Crystal, Space group, Functional, Remark, Onset of direct absorption at 1 per μm [eV], Calculated onset above band gap [eV], Onset of direct absorption at 10 per μm [eV], Direct absorption at 589 nm [per μm], Efficiency of an ideal solar cell 0.5 μm thick by direct absorption [%]
Cl4 Ga1 Tl1, #62, r2SCAN+rVV10 shifted to the HSE06 gap, -, 5.58, 0.16, 5.89, 0.00, 0.0
C7H19IN2, P21, r2SCAN+rVV10 shifted to the HSE06 gap, -, 5.90, 0.03, 5.98, 0.00, 0.0
Au1 Cs3 S2, #167, r2SCAN+rVV10 shifted to the HSE06 gap, -, 3.62, 0.41, 3.90, 0.00, 0.9
C6H6NO8PrS, #2, r2SCAN+rVV10 shifted to the HSE06 gap, 4f levels left out, 4.13, 0.00, 4.13, 0.00, 0.0
LiBaLaCl6, P-31c, r2SCAN+rVV10 shifted to the HSE06 gap, -, 6.65, 0.08, 6.72, 0.00, 0.0
ordered LaOI0.25Cl0.75, #99, r2SCAN+rVV10 shifted to the HSE06 gap, -, 5.25, 0.43, 6.06, 0.00, 0.0
Co1 Nb2 O6, #136, r2SCAN+U shifted to the HSE06 gap, -, 3.19, 0.04, 3.66, 0.00, 2.8
CaWO4, I41/amd, r2SCAN shifted to the HSE06 gap, -, 6.20, 0.18, 6.62, 0.00, 0.0